First-principles data

formula  system  theory  remark  result
ZrO2 (polar orthorhombic, Pca2_1) with Al on 6.25% of cation sites and O-site vacancies of which 1.56% of O sites are compensating and 3.12% uncompensated  no applied stress, random alloy modelled by one Zr30Al2O61 SQS, single-domain, axis convention: 1 the longest axis, 3 parallel to P on the fluorite-referenced branch  DFT (PBEsol)  not checked against measurements  second-order elastic constant C11 332 GPa; second-order elastic constant C22 357 GPa; second-order elastic constant C33 350 GPa; second-order elastic constant C23 126 GPa; second-order elastic constant C13 111 GPa; second-order elastic constant C12 139 GPa
polar orthorhombic (Pca2_1) ZrO2, Y on 6.25% of cation sites, Sc on 6.25% of cation sites, compensating O vacancies on 3.12% of O sites  no applied stress, random alloy modelled by one Zr28Y2Sc2O62 SQS, single-domain, axis convention: 1 the longest axis, 3 parallel to P on the fluorite-referenced branch  HSE06 hybrid DFT  not checked against measurements; a more distorted form of the stress-free polar phase is lower  second-order elastic constant C11 326 GPa; second-order elastic constant C22 381 GPa; second-order elastic constant C33 390 GPa; second-order elastic constant C23 129 GPa; second-order elastic constant C13 102 GPa; second-order elastic constant C12 131 GPa
wurtzite GaN alloyed with Lu at 16.7% of the cation sites  (0001) layer biaxially strained by +1%, one quasi-random Ga40Lu8N48 structure, one polar domain  DFT-LDA  not checked against measurements  second-order elastic constant C11 293 GPa; second-order elastic constant C12 128 GPa; second-order elastic constant C13 114 GPa; second-order elastic constant C33 279 GPa; second-order elastic constant C44 83 GPa
polar orthorhombic (Pca21) Hf0.5Zr0.5O2 with Lu on 12.5% of the cation sites and Ta on 12.5% of the cation sites  stress-free, one quasi-random Hf12Zr12Lu4Ta4O64 cell, single domain, axis 1 the long one and 3 along the polarization as counted from fluorite  DFT-LDA  not checked against measurements  second-order elastic constant C11 400 GPa; second-order elastic constant C22 395 GPa; second-order elastic constant C33 373 GPa; second-order elastic constant C23 134 GPa; second-order elastic constant C13 127 GPa; second-order elastic constant C12 163 GPa
wurtzite Al0.83Sc0.17N alloyed with Y at 2.08% of the cation sites  cell and ions relaxed to zero stress, one Al39Sc8YN48 SQS cell, single ferroelectric domain  r2SCAN+rVV10  not checked against measurements  second-order elastic constant C11 341 GPa; second-order elastic constant C12 145 GPa; second-order elastic constant C13 126 GPa; second-order elastic constant C33 280 GPa; second-order elastic constant C44 104 GPa
wurtzite GaN with Zr on 6.25% of the cation sites and compensating vacancies on 2.08% of the cation sites  stress-free, one quasi-random Ga44Zr3N48 cell, single domain  DFT (PBEsol)  not checked against measurements  second-order elastic constant C11 310 GPa; second-order elastic constant C12 126 GPa; second-order elastic constant C13 95 GPa; second-order elastic constant C33 328 GPa; second-order elastic constant C44 81 GPa
ZnO (wurtzite), Na content 4.17% and Y content 4.17% of cation sites  cell and ions relaxed to zero stress, one Zn44Na2Y2O48 SQS cell, single ferroelectric domain  DFT (PBEsol)  not checked against measurements  second-order elastic constant C11 188 GPa; second-order elastic constant C12 117 GPa; second-order elastic constant C13 105 GPa; second-order elastic constant C33 181 GPa; second-order elastic constant C44 34 GPa
polar orthorhombic (Pca21) HfO2 with uncompensated vacancies on 3.12% of the O sites  (111) film at +2% biaxial strain, Hf32O62 cell, single domain, axis 1 the long one and 3 along the polarization as counted from fluorite  r2SCAN+rVV10  not checked against measurements  second-order elastic constant C11 336 GPa; second-order elastic constant C22 385 GPa; second-order elastic constant C33 368 GPa; second-order elastic constant C23 114 GPa; second-order elastic constant C13 88 GPa; second-order elastic constant C12 120 GPa
polar orthorhombic (Pca21) Hf0.5Zr0.5O2 with Mg on 9.38% of the cation sites and compensating vacancies on 4.69% of the O sites  stress-free, one quasi-random Zr15Hf14Mg3O61 cell, single domain, axis 1 the long one and 3 along the polarization as counted from fluorite  r2SCAN meta-GGA  not checked against measurements  second-order elastic constant C11 313 GPa; second-order elastic constant C22 369 GPa; second-order elastic constant C33 368 GPa; second-order elastic constant C23 120 GPa; second-order elastic constant C13 96 GPa; second-order elastic constant C12 124 GPa
GaN (wurtzite), Ca content 33.3% and Ta content 16.7% of cation sites  cell and ions relaxed to zero stress, one Ga24Ca16Ta8N48 SQS cell, single ferroelectric domain  DFT-LDA  not checked against measurements  second-order elastic constant C11 193 GPa; second-order elastic constant C12 108 GPa; second-order elastic constant C13 93 GPa; second-order elastic constant C33 129 GPa; second-order elastic constant C44 54 GPa
polar orthorhombic (Pca21) HfO2 with Si on 6.25% of the cation sites  no applied stress, random alloy modelled by one Hf30Si2O64 SQS, single-domain, axis convention: 1 the longest axis, 3 parallel to P on the fluorite-referenced branch  HSE06 hybrid DFT  not checked against measurements  second-order elastic constant C11 214 GPa; second-order elastic constant C22 389 GPa; second-order elastic constant C33 362 GPa; second-order elastic constant C23 127 GPa; second-order elastic constant C13 32 GPa; second-order elastic constant C12 99 GPa
wurtzite AlN with Sr on 12.5% of the cation sites and Ti on 12.5% of the cation sites  stress-free, one quasi-random Al36Sr6Ti6N48 cell, single domain  DFT-LDA  not checked against measurements  second-order elastic constant C11 285 GPa; second-order elastic constant C12 136 GPa; second-order elastic constant C13 113 GPa; second-order elastic constant C33 271 GPa; second-order elastic constant C44 81 GPa
wurtzite AlN alloyed with Dy at 16.7% of the cation sites  cell and ions relaxed to zero stress, one Al40Dy8N48 SQS cell, single ferroelectric domain  DFT (PBEsol)  not checked against measurements  second-order elastic constant C11 299 GPa; second-order elastic constant C12 134 GPa; second-order elastic constant C13 117 GPa; second-order elastic constant C33 271 GPa; second-order elastic constant C44 88 GPa
wurtzite AlN alloyed with Er at 33.3% of the cation sites  cell and ions relaxed to zero stress, one Al32Er16N48 SQS cell, single ferroelectric domain  r2SCAN meta-GGA  not checked against measurements  second-order elastic constant C11 266 GPa; second-order elastic constant C12 132 GPa; second-order elastic constant C13 122 GPa; second-order elastic constant C33 231 GPa; second-order elastic constant C44 81 GPa
wurtzite AlN alloyed with Y at 33.3% of the cation sites  (0001) layer biaxially strained by 0%, one quasi-random Al32Y16N48 structure, one polar domain  r2SCAN meta-GGA  not checked against measurements  second-order elastic constant C11 255 GPa; second-order elastic constant C12 130 GPa; second-order elastic constant C13 120 GPa; second-order elastic constant C33 227 GPa; second-order elastic constant C44 77 GPa
wurtzite AlN alloyed with In at 33.3% of the cation sites  (0001) layer biaxially strained by -3%, one quasi-random Al32In16N48 structure, one polar domain  r2SCAN meta-GGA  not checked against measurements  second-order elastic constant C11 368 GPa; second-order elastic constant C12 164 GPa; second-order elastic constant C13 111 GPa; second-order elastic constant C33 399 GPa; second-order elastic constant C44 80 GPa
polar orthorhombic (Pca21) HfO2 with Al on 6.25% of the cation sites and Ta on 6.25% of the cation sites  stress-free, one quasi-random Hf28Al2Ta2O64 cell, single domain, axis 1 the long one and 3 along the polarization as counted from fluorite  HSE06 hybrid DFT  not checked against measurements  second-order elastic constant C11 291 GPa; second-order elastic constant C22 405 GPa; second-order elastic constant C33 405 GPa; second-order elastic constant C23 129 GPa; second-order elastic constant C13 74 GPa; second-order elastic constant C12 111 GPa
wurtzite ZnO doped with Mg (25% of all cation sites), with the dopants filling adjacent c-planes in sequence  fully relaxed Zn36Mg12O48 supercell, single-domain  DFT-LDA  not checked against measurements  second-order elastic constant C11 218 GPa; second-order elastic constant C12 132 GPa; second-order elastic constant C13 115 GPa; second-order elastic constant C33 213 GPa; second-order elastic constant C44 40 GPa
AlN (wurtzite), Ca content 8.33% and Ta content 4.17% of cation sites  cell and ions relaxed to zero stress, one Al42Ca4Ta2N48 SQS cell, single ferroelectric domain  r2SCAN meta-GGA  not checked against measurements  second-order elastic constant C11 340 GPa; second-order elastic constant C12 133 GPa; second-order elastic constant C13 115 GPa; second-order elastic constant C33 302 GPa; second-order elastic constant C44 105 GPa
polar Pca2₁ phase of ZrO2 with 6.25 cat.% Lu and compensating vacancies on 1.56% of O sites  (111) thin film under +2% epitaxial strain, equal biaxial, one Zr30Lu2O63 SQS supercell, single-domain, Cartesian 1 along the longest lattice vector of the polar cell, 3 along +P with fluorite as the zero of polarization  DFT (PBEsol)  not checked against measurements  second-order elastic constant C11 285 GPa; second-order elastic constant C22 351 GPa; second-order elastic constant C33 353 GPa; second-order elastic constant C23 112 GPa; second-order elastic constant C13 83 GPa; second-order elastic constant C12 107 GPa
wurtzite AlN alloyed with La at 8.33% of the cation sites  cell and ions relaxed to zero stress, one Al44La4N48 SQS cell, single ferroelectric domain  r2SCAN meta-GGA  not checked against measurements  second-order elastic constant C11 336 GPa; second-order elastic constant C12 134 GPa; second-order elastic constant C13 106 GPa; second-order elastic constant C33 336 GPa; second-order elastic constant C44 98 GPa
AlN (wurtzite), Mg content 8.33% and Si content 8.33% of cation sites  (0001) layer biaxially strained by +3%, one quasi-random Al40Mg4Si4N48 structure, one polar domain  r2SCAN+rVV10  not checked against measurements  second-order elastic constant C11 335 GPa; second-order elastic constant C12 95 GPa; second-order elastic constant C13 105 GPa; second-order elastic constant C33 274 GPa; second-order elastic constant C44 127 GPa
wurtzite AlN:O with 6.25% anion-site substitution and 2.08% of cation sites vacant for charge compensation  fully relaxed Al47N45O3 supercell, single-domain  DFT (PBEsol)  not checked against measurements  second-order elastic constant C11 361 GPa; second-order elastic constant C12 130 GPa; second-order elastic constant C13 104 GPa; second-order elastic constant C33 335 GPa; second-order elastic constant C44 107 GPa
wurtzite GaN with Ca on 16.7% of the cation sites and Si on 16.7% of the cation sites  (0001) film at -2% biaxial strain, one quasi-random Ga32Ca8Si8N48 cell, single domain  DFT-LDA  not checked against measurements  second-order elastic constant C11 308 GPa; second-order elastic constant C12 148 GPa; second-order elastic constant C13 111 GPa; second-order elastic constant C33 324 GPa; second-order elastic constant C44 68 GPa
polar orthorhombic (Pca21) HfO2 with Ce on 6.25% of the cation sites  (001) thin film under -2% epitaxial strain, equal biaxial, one Hf30Ce2O64 SQS supercell, single-domain, Cartesian 1 along the longest lattice vector of the polar cell, 3 along +P with fluorite as the zero of polarization  DFT (PBEsol)  not checked against measurements  second-order elastic constant C11 441 GPa; second-order elastic constant C22 400 GPa; second-order elastic constant C33 415 GPa; second-order elastic constant C23 153 GPa; second-order elastic constant C13 146 GPa; second-order elastic constant C12 197 GPa
polar Pca2₁ phase of ZrO2 with 6.25 cat.% Ba and compensating vacancies on 3.12% of O sites  (111) thin film under -2% epitaxial strain, equal biaxial, one Zr30Ba2O62 SQS supercell, single-domain, Cartesian 1 along the longest lattice vector of the polar cell, 3 along +P with fluorite as the zero of polarization  DFT (PBEsol)  not checked against measurements  second-order elastic constant C11 353 GPa; second-order elastic constant C22 299 GPa; second-order elastic constant C33 301 GPa; second-order elastic constant C23 92 GPa; second-order elastic constant C13 115 GPa; second-order elastic constant C12 142 GPa
wurtzite AlN with Zn on 16.7% of the cation sites and V on 8.33% of the cation sites  stress-free, one quasi-random Al36Zn8V4N48 cell, single domain  HSE06 hybrid DFT  not checked against measurements  second-order elastic constant C11 353 GPa; second-order elastic constant C12 135 GPa; second-order elastic constant C13 110 GPa; second-order elastic constant C33 337 GPa; second-order elastic constant C44 101 GPa
GaN (wurtzite), Zn content 4.17% and Ge content 4.17% of cation sites  cell and ions relaxed to zero stress, one Ga44Zn2Ge2N48 SQS cell, single ferroelectric domain  DFT (PBEsol)  not checked against measurements  second-order elastic constant C11 340 GPa; second-order elastic constant C12 127 GPa; second-order elastic constant C13 93 GPa; second-order elastic constant C33 377 GPa; second-order elastic constant C44 90 GPa
wurtzite AlN alloyed with Y at 8.33% of cation sites, where Y-containing and Y-free basal cation planes alternate  fully relaxed Al44Y4N48 supercell, single-domain  HSE06 hybrid DFT  not checked against measurements  second-order elastic constant C11 358 GPa; second-order elastic constant C12 141 GPa; second-order elastic constant C13 114 GPa; second-order elastic constant C33 337 GPa; second-order elastic constant C44 108 GPa
polar Pca2₁ phase of ZrO2 with 3.12 cat.% Sr and compensating vacancies on 1.56% of O sites  (001) thin film under -3% epitaxial strain, equal biaxial, one Zr31SrO63 SQS supercell, single-domain, Cartesian 1 along the longest lattice vector of the polar cell, 3 along +P with fluorite as the zero of polarization  r2SCAN meta-GGA  not checked against measurements  second-order elastic constant C11 434 GPa; second-order elastic constant C22 357 GPa; second-order elastic constant C33 397 GPa; second-order elastic constant C23 147 GPa; second-order elastic constant C13 137 GPa; second-order elastic constant C12 199 GPa
polar Pca2₁ phase of ZrO2 with 6.25 cat.% Al and compensating vacancies on 1.56% of O sites  (001) thin film under +2% epitaxial strain, equal biaxial, one Zr30Al2O63 SQS supercell, single-domain, Cartesian 1 along the longest lattice vector of the polar cell, 3 along +P with fluorite as the zero of polarization  DFT (PBEsol)  not checked against measurements  second-order elastic constant C11 223 GPa; second-order elastic constant C22 334 GPa; second-order elastic constant C33 342 GPa; second-order elastic constant C23 115 GPa; second-order elastic constant C13 78 GPa; second-order elastic constant C12 68 GPa
GaN (wurtzite), Zn content 16.7% and Si content 16.7% of cation sites  cell and ions relaxed to zero stress, one Ga32Zn8Si8N48 SQS cell, single ferroelectric domain  r2SCAN+rVV10  not checked against measurements  second-order elastic constant C11 357 GPa; second-order elastic constant C12 135 GPa; second-order elastic constant C13 101 GPa; second-order elastic constant C33 395 GPa; second-order elastic constant C44 95 GPa